Calculated properties

## the reaction Al(CH3)3Cl* + RuCl(CO)3* → Ru(CH3)Cl(CO)3* + Al(CH3)2Cl* on Al/Ru-terminated RuAl(110)
RPBE//rev-vdW-DF2 results
remark: the barrier may be far too high, as the path may not begin at the reactant's lowest pose; only an estimate, as no saddle converged
activation barrier with respect to the separately adsorbed reactants: 0.71 eV

## adsorbed NH3 + adsorbed Br → adsorbed NH2 + adsorbed HBr on Si-terminated Mo5Si3(110)
RPBE//rev-vdW-DF2 results
activation barrier with respect to the separately adsorbed reactants: 1.55 eV